Simulation summary

LaAl2B28 (P1, triclinic) / r2SCAN shifted to the HSE06 gap / theoretical onset above band gap: 0.21 eV / onset of direct absorption at 10 per μm: 0.98 eV / direct absorption at 589 nm: 9.4 per μm / efficiency of an ideal solar cell 0.5 μm thick by direct absorption: 3.8 %
Al2S3 (I41/amd) / r2SCAN shifted to the HSE06 gap / theoretical onset above band gap: 1.36 eV / onset of direct absorption at 10 per μm: 5.01 eV / direct absorption at 589 nm: 0.00 per μm / efficiency of an ideal solar cell 0.5 μm thick by direct absorption: 0.9 %